Simulation summary

LiAuAs<sub>2</sub>I<sub>8</sub> (space group P1) / at 0 K, r2SCAN / largest linear electro-optic coefficient at constant strain 7.46 pm/V / clamped n³r/ε in the optimal direction (ε parallel to the applied field) 6.85 pm/V / largest product of refractive index cubed and clamped Pockels coefficient 112.1 pm/V
RbSeO<sub>2</sub>F (space group Cmc2<sub>1</sub>) / at 0 K, r2SCAN / largest linear electro-optic coefficient at constant strain 12.58 pm/V / largest product of refractive index cubed and clamped Pockels coefficient 57.0 pm/V / clamped n³r/ε in the optimal direction (ε parallel to the applied field) 5.66 pm/V
Ca<sub>3</sub>La(BO<sub>3</sub>)<sub>3</sub> (space group Ama2) / at 0 K, PBEsol / largest linear electro-optic coefficient at constant strain 3.91 pm/V / largest product of refractive index cubed and clamped Pockels coefficient 22.1 pm/V / maximum clamped EO figure of merit n³r/ε<sub>r</sub> (ε<sub>r</sub> in the field direction) 1.38 pm/V
Sr<sub>3</sub>Ga<sub>2</sub>TiO<sub>8</sub> (strontium gallium titanium oxide) (space group P2<sub>1</sub>) / at 0 K, r2SCAN / largest linear electro-optic coefficient at constant strain 1.03 pm/V / maximum clamped electro-optic figure of merit n³r 8.5 pm/V / maximum clamped EO figure of merit n³r/ε<sub>r</sub> (ε<sub>r</sub> in the field direction) 0.39 pm/V
Li<sub>3</sub>YBr<sub>4</sub>Cl<sub>2</sub> (space group C2) / at 0 K, r2SCAN+rVV10 / largest linear electro-optic coefficient at constant strain 1.17 pm/V / maximum clamped electro-optic figure of merit n³r 6.5 pm/V / maximum clamped EO figure of merit n³r/ε<sub>r</sub> (ε<sub>r</sub> in the field direction) 0.64 pm/V
LiGaSiTe4 (space group I-4) / at 0 K, r2SCAN / largest linear electro-optic coefficient at constant strain 5.98 pm/V / largest product of refractive index cubed and clamped Pockels coefficient 111.5 pm/V / clamped n³r/ε in the optimal direction (ε parallel to the applied field) 12.05 pm/V
Tl2ZnI4 (space group P21) / at 0 K, r2SCAN / largest linear electro-optic coefficient at constant strain 8.97 pm/V / maximum clamped electro-optic figure of merit n³r 91.3 pm/V / maximum clamped EO figure of merit n³r/ε<sub>r</sub> (ε<sub>r</sub> in the field direction) 6.44 pm/V
Na2Nb4O11 (space group R3c) / at 0 K, r2SCAN / largest linear electro-optic coefficient at constant strain 81.71 pm/V / largest product of refractive index cubed and clamped Pockels coefficient 1047.4 pm/V / clamped n³r/ε in the optimal direction (ε parallel to the applied field) 10.24 pm/V